amorphous Zr78Hf22 oxide; r2SCAN with HSE06's shift (remark: a learned potential made the glass); theoretical Tauc gap 4.97 eV; refractive index at 633 nm 2.224
amorphous Ge–As–Te (24 at.% Ge, 18 at.% As and 58 at.% Te); r2SCAN with HSE06's shift (remark: a learned potential made the glass; this method failed a lab check: Tauc gap, between like materials); theoretical Tauc gap 0.696 eV
amorphous Si-Ca-O-N (cation ratio Si:Ca = 69:31, N/(N+O) = 0.52); r2SCAN with HSE06's shift (remark: a learned potential made the glass); theoretical Tauc gap 4.84 eV; refractive index at 633 nm 1.822
amorphous tin indium oxide (Sn0.75In0.25O1.875); r2SCAN with HSE06's shift (remark: a learned potential made the glass); theoretical Tauc gap 2.03 eV; refractive index at 633 nm 2.138
amorphous Ti0.54Si0.38Ta0.08Ox; r2SCAN with HSE06's shift (remark: a learned potential made the glass); theoretical Tauc gap 4.35 eV; refractive index at 633 nm 1.979
amorphous As30Sb24Te26Se20; r2SCAN with HSE06's shift (remark: a learned potential made the glass; this method failed a lab check: Tauc gap, between like materials); theoretical Tauc gap 0.871 eV
amorphous Si-B-Al-O-N (cation ratio Si:B:Al = 70:24:6, N/(N+O) = 0.17); r2SCAN with HSE06's shift (remark: a learned potential made the glass); theoretical Tauc gap 6.15 eV; refractive index at 633 nm 1.552
amorphous Al0.56Y0.25Hf0.13Ta0.06Ox; r2SCAN with HSE06's shift (remark: a learned potential made the glass); theoretical Tauc gap 5.30 eV; refractive index at 633 nm 1.860
amorphous Al38Hf33Ba29 oxide; r2SCAN with HSE06's shift (remark: a learned potential made the glass); theoretical Tauc gap 5.46 eV; refractive index at 633 nm 1.828
amorphous Ge45As8Se28S19; r2SCAN with HSE06's shift (remark: a learned potential made the glass; this method failed a lab check: Tauc gap, between like materials); theoretical Tauc gap 1.02 eV
amorphous Si78Y16Ca6 oxynitride with 59% N; r2SCAN with HSE06's shift (remark: a learned potential made the glass); theoretical Tauc gap 4.78 eV; refractive index at 633 nm 1.911
amorphous Si-Al-B-O-N (cation ratio Si:Al:B = 58:33:9, N/(N+O) = 0.45); r2SCAN with HSE06's shift (remark: a learned potential made the glass); theoretical Tauc gap 5.30 eV; refractive index at 633 nm 1.790